Calculated properties

The Mössbauer hyperfine parameters of 189Os in NaLiOsCl6 [P-31c] was studied in r²SCAN, where its eQV_zz(Os) equals 27.23 mm/s, its EFG tensor eigenvalue V_zz for Os equals 38.2 ×10²¹ V/m² and its electric field gradient asymmetry η at the osmium nucleus equals 0.07.

K3LiAuO4 [C2/c] was studied in r²SCAN, where its size of the Au NMR quadrupolar coupling C_Q equals 543 MHz and its highest Au NQR frequency equals 273 MHz.